Formula  Space group  System  Theory  Remark  Result
rutile TiO<sub>2</sub>  -  gallium replacing titanium (GaTi), M<sub>tot</sub> = 1 μ_B at q = 0, M<sub>tot</sub> = 0 μ_B at q = -1  DD-r2SCAN  depends on the cell's size; the host itself traps this carrier about as well  charge-state transition level (0/-1) referenced to the VBM 0.39 eV; charge-state transition level (0/-1) under the CBM 3.09 eV
CH at the Se site of a free-standing CdI2-type (1T) ZrSe<sub>2</sub> monolayer  -  -  r2SCAN+rVV10+SOC  depends on the cell's size; one charge is never the lowest in HSE06 (negative U); such values missed their lab check  charge-state transition level (+1/0) referenced to the VBM -0.49 eV; charge-state transition level (+1/0) under the CBM 1.18 eV; defect level ε(+1/0) with respect to the vacuum level -6.33 eV
wurtzite AlN  No. 186  sulfur replacing nitrogen complexed with sulfur replacing nitrogen (SN–SN), most stable geometry for each charge state  r2SCAN  its two charges lie on unlike sites or axes; not checked against measurements  charge-state transition level (0/-1) referenced to the VBM 4.82 eV; pressure coefficient of ε(0/-1) − E<sub>V</sub> 21 meV/GPa; shift per unit pressure of the (0/-1) trap depth measured from the conduction band edge, E<sub>C</sub> − E<sub>T</sub> 21 meV/GPa
YAl<sub>3</sub>N<sub>4</sub>  No. 8  gold replacing yttrium (AuY), ordered phase of the alloy  HSE06  spin-orbit coupling matters here, and is left out; less sure for a partly filled d or f shell; the host's gap may be too narrow  charge-state transition level (+2/0) referenced to the VBM 1.12 eV; charge-state transition level (+2/0) under the CBM 2.61 eV; charge-state transition level (0/-1) referenced to the VBM 1.57 eV; charge-state transition level (0/-1) under the CBM 2.16 eV; charge-state transition level (-1/-2) referenced to the VBM 2.38 eV; charge-state transition level (-1/-2) under the CBM 1.35 eV
ordered ZnSe<sub>0.25</sub>S<sub>0.75</sub>  No. 215  carbon replacing selenium (CSe), ordered phase of the alloy  G₀W₀@r2SCAN + r2SCAN relaxation energies  the host's gap may be too narrow; not converged with the cell's size; not checked against measurements  charge-state transition level (-1/-2) referenced to the VBM 1.94 eV
BN  No. 216  magnesium replacing boron (MgB), most stable geometry for each charge state  HSEsol  not checked against measurements  charge-state transition level (0/-1) referenced to the VBM 0.57 eV; pressure coefficient of ε(0/-1) − E<sub>V</sub> 1 meV/GPa; shift per unit pressure of the (0/-1) trap depth measured from the conduction band edge, E<sub>C</sub> − E<sub>T</sub> 2 meV/GPa
cubic GaSb  -  antisite antimony on the gallium sublattice (SbGa), most stable geometry for each charge state  HSE06  not checked against measurements  charge-state transition level (+2/+1) referenced to the VBM 0.35 eV; pressure coefficient of ε(+2/+1) − E<sub>V</sub> 6 meV/GPa; shift per unit pressure of the (+2/+1) trap depth measured from the conduction band edge, E<sub>C</sub> − E<sub>T</sub> 147 meV/GPa
α-quartz SiO<sub>2</sub>  -  carbon replacing oxygen complexed with a lithium interstitial (C<sub>O</sub>–Li<sub>i</sub>), spin magnetic moments of 2 and 1 μB in charge states +1 and 0, respectively, metastable in charge state +1  DD-r2SCAN  the pair isn't bound at some charges  charge-state transition level (+1/0) referenced to the VBM 3.60 eV; charge-state transition level (+1/0) under the CBM 6.98 eV
c-In<sub>2</sub>O<sub>3</sub>  -  tellurium replacing oxygen (TeO), M<sub>tot</sub> = 1 μ_B at q = +5, M<sub>tot</sub> = 0 μ_B at q = +4  r2SCAN  one charge is never the lowest (negative U); it has rearranged away from the named sites; an unsure charge correction; one charge would lose its carrier to a band; this method missed its lab check  charge-state transition level (+5/+4) referenced to the VBM -0.10 eV; charge-state transition level (+5/+4) under the CBM 1.77 eV
MgZn7Se8  F-43m  Bi on Se's site, an ordered alloy, on the 16e site with 4 Zn neighbours at a mean 2.47 Å  DD-RSH-CAM  spin-orbit coupling matters here, and is left out; a charge may not be stable; this method missed its lab check  charge-state transition level (+3/+2) referenced to the VBM 0.21 eV; charge-state transition level (+3/+2) under the CBM 2.99 eV
β-Ga<sub>2</sub>O<sub>3</sub>  No. 12  carbon replacing oxygen complexed with zinc replacing gallium (CO–ZnGa), most stable geometry for each charge state  DD-r2SCAN  not checked against measurements  charge-state transition level (+3/0) referenced to the VBM 3.51 eV; pressure coefficient of ε(+3/0) − E<sub>V</sub> 0 meV/GPa; shift per unit pressure of the (+3/0) trap depth measured from the conduction band edge, E<sub>C</sub> − E<sub>T</sub> 44 meV/GPa
wurtzite CdS  -  rhodium replacing cadmium (RhCd)  DD-RSH-CAM  less sure for a partly filled d or f shell  charge-state transition level (+1/0) referenced to the VBM 0.39 eV; charge-state transition level (+1/0) under the CBM 2.42 eV